DFT results

formula; system; functional; remark; result
a Si dangling bond (backed by two C and one O) near the interface of SiO2 on 3C-SiC(001); 0.8 Å into the 3C-SiC from interface 1, total charge 0, reaction: Si• + H2O → Si-OH + H; HISS; "one path at one site in one model; the bonds that change differ from those named; a higher saddle may be missing; not checked against measurements"; forward barrier height 2.59 eV
beta-Ga2O3; Li_Ga–Zr_Ga, charge -1, on the Ga site with 6 O at 1.94 to 2.07 Å, atom: Zr with 6 O at 1.94 to 2.28 Å, part of the defect; r2SCAN ΔSCF; such values missed their lab check, which had only other elements; "Zr 3d core-level binding energy shift relative to substitutional Zr on the Ga site in charge state +1 -1.10 eV; initial-state component of the Zr 3d XPS chemical shift, referenced to zirconium substituting for gallium in the +1 charge state -1.15 eV; final-state contribution to the Zr 3d core-level shift relative to Zr on the Ga site in charge state +1 0.05 eV"